B3LYP gives A15 Nb3Au a formation enthalpy of -0.10 eV atom⁻¹. As measured, ZrSi (Pnma) has a formation enthalpy of -37 kcal/mol (FeB type, 298 K). optB86b-vdW predicts that FeB-type ZrSi has a formation enthalpy of -0.95 eV atom⁻¹. vdW-DF-cx predicts that catangasite (Ca3Ga3TaSi2O14) has a formation enthalpy of -2.76 eV atom⁻¹. Measurements on ZrS2 (P-3m1) find a formation enthalpy of -577.39 kJ/mol, or -1.9948 eV/atom (α, 298 K). OFR2 gives 1T-ZrS2 a formation enthalpy of -1.70 eV atom⁻¹.